Computed values

Within r2SCAN, a Se_As center (next to 4 Al) in Ga3Al2As3Sb2 (No. 5) (substitution level 1/9) (remark: doubtful) is found to have a substitution energy of 0.49 eV.